DFT results

When interstitial Mo in wurtzite GaN (P63mc) (charge +3, spin 3/2, about Cs symmetry, nucleus: Ga with 4 N at 1.93 to 2.00 Å, 3.68 Å from the atom with the most spin, mean of 2 alike) is calculated with PBEsol on HSE06 geometries, the quadrupole coupling eQVzz/h of ⁶⁹Ga is 14.8 MHz and the net spin on the atom (in its Voronoi cell) is 0.012 electrons.
When Ca on Ga's site next to interstitial H in beta-Ga2O3 (C2/m) (charge +1, spin 1/2, on the Ga site with 6 O at a mean 2.00 Å, about C1 symmetry, nucleus: Ga with 6 O at 1.94 to 2.07 Å, 4.39 Å from the atom with the most spin) is calculated with DD-PBE0 on HSE06 geometries, the quadrupole coupling eQVzz/h of ⁶⁹Ga is 12.9 MHz and the net spin on the atom (in its Voronoi cell) is 0.000 electrons.